PBEsol predicts that titanium atoms randomly occupying iridium lattice sites in Ir (space group No. 225) (12.0 defects per 100 lattice sites) has a typical nearest-neighbour Ti–Ti separation of 2.86 Å, a typical dNN(Ti→Ir) of 2.64 Å and a typical nearest-neighbour Ir–Ir separation of 2.68 Å.